r2SCAN meta-GGA run on MnFe2CoNi2 in P4mm, (110) surface, 6.9 Å film (remark: doubtful) finished: mean density of states in a window of roughly ±0.2 eV centred on E_F = 0.792 states/eV per atom
GGA-PBEsol run on Mo3N2 in R-3m finished: mean density of states in a window of roughly ±0.2 eV centred on E_F = 0.541 states/eV per atom, VRH shear modulus G = 160.2 GPa, isotropic Young's modulus in the Voigt–Reuss–Hill (VRH) scheme = 416.6 GPa, elastic constant C11 = 558.8 GPa, elastic constant C12 = 246.0 GPa, elastic constant C13 = 205.9 GPa
optB86b-vdW run on TaMn2Si in Fm-3m finished: mean density of states in a window of roughly ±0.2 eV centred on E_F = 0.861 states/eV per atom, average band velocity magnitude at E_F = 2.313 10⁵ m/s, spin polarisation in the vicinity of the Fermi level = -56.64 %, maximum atom-resolved spin moment = 0.531 μ_B
GGA-PBEsol run on Pd2AuCu3(110) slab in P4/mmm, thickness t = 4.3 Å finished: mean density of states in a window of roughly ±0.2 eV centred on E_F = 0.494 states/eV per atom
GGA-PBEsol run on Sc5Sb4S(100) slab in I4/mmm, thickness t = 4.0 Å finished: mean density of states in a window of roughly ±0.2 eV centred on E_F = 0.428 states/eV per atom
r2SCAN meta-GGA run on VCr, thin film exposing the (010) face, ≈10-Å-thick layer, film plane {110} in the underlying cubic frame, outermost Cr exchanged for Mo finished: mean density of states in a window of roughly ±0.2 eV centred on E_F = 0.766 states/eV per atom
v2-sregTM run on SrRuSb2(100) slab in P4/nmm, thickness t = 8.7 Å finished: mean density of states in a window of roughly ±0.2 eV centred on E_F = 0.896 states/eV per atom
r2SCAN meta-GGA run on Y3Pt2AgIn3 in P-62m finished: mean density of states in a window of roughly ±0.2 eV centred on E_F = 0.482 states/eV per atom
r2SCAN meta-GGA run on Co6BSn2(111) slab in Fm-3m, thickness t = 17.2 Å (remark: doubtful) finished: mean density of states in a window of roughly ±0.2 eV centred on E_F = 0.447 states/eV per atom, spin polarisation in the vicinity of the Fermi level = -18.54 %, maximum atom-resolved spin moment = 1.666 μ_B
BEEF-vdW run on corundum-type divanadium trioxide(10-11) slab, thickness t = 6.0 Å finished: mean density of states in a window of roughly ±0.2 eV centred on E_F = 0.391 states/eV per atom, spin polarisation in the vicinity of the Fermi level = 99.78 %, maximum atom-resolved spin moment = 2.132 μ_B
r2SCAN+SOC run on MgPt3Ga3(10-11) slab in R-3, thickness t = 11.0 Å finished: mean density of states in a window of roughly ±0.2 eV centred on E_F = 0.297 states/eV per atom
r2SCAN+rVV10 run on Hf4O in Fdd2, (010) surface, 13.9 Å film finished: mean density of states in a window of roughly ±0.2 eV centred on E_F = 0.758 states/eV per atom
r2SCAN+D3(BJ)-ATM run on SrAuBi(11-20) slab in P-6m2, thickness t = 14.3 Å finished: mean density of states in a window of roughly ±0.2 eV centred on E_F = 0.286 states/eV per atom
GGA-PBEsol run on Rh2Pt5 in C2/m finished: mean density of states in a window of roughly ±0.2 eV centred on E_F = 1.813 states/eV per atom
r2SCAN+D3(BJ) run on CuClI in C2/m, 2D slab, 1 ML finished: mean density of states in a window of roughly ±0.2 eV centred on E_F = 0.734 states/eV per atom
GGA-PBEsol run on YTaAl(100) slab in P4/nmm, thickness t = 6.1 Å finished: mean density of states in a window of roughly ±0.2 eV centred on E_F = 1.390 states/eV per atom
HSE06 hybrid DFT run on CaIrP(001) slab in P213, thickness t = 9.2 Å finished: mean density of states in a window of roughly ±0.2 eV centred on E_F = 0.446 states/eV per atom
BEEF-vdW run on HfZrCoSi2 in C2/m, (010) surface, 5.8 Å film finished: mean density of states in a window of roughly ±0.2 eV centred on E_F = 0.973 states/eV per atom
HSE12s run on AgCuSn in F-43m finished: mean density of states in a window of roughly ±0.2 eV centred on E_F = 0.307 states/eV per atom, average band velocity magnitude at E_F = 13.61 10⁵ m/s
rVV10 run on Mn3Rh, thin film exposing the (111) face, thickness ~8 Å, Ir replacing the outermost Mn atoms (remark: doubtful) finished: mean density of states in a window of roughly ±0.2 eV centred on E_F = 1.230 states/eV per atom
GGA-PBEsol run on wilkmanite (trinickel tetraselenide), (001) facet, thickness t = 15.8 Å finished: mean density of states in a window of roughly ±0.2 eV centred on E_F = 0.640 states/eV per atom
vdW-DF3-opt1 run on SrPtIn(001) slab in P213, thickness t = 3.5 Å finished: mean density of states in a window of roughly ±0.2 eV centred on E_F = 0.889 states/eV per atom
r2SCAN meta-GGA run on ZrCuSn(11-20) slab in P63mc, thickness t = 4.4 Å finished: mean density of states in a window of roughly ±0.2 eV centred on E_F = 0.731 states/eV per atom
r2SCAN+SOC run on Cs2TcBr4I2 in I4/mmm finished: mean density of states in a window of roughly ±0.2 eV centred on E_F = 1.277 states/eV per atom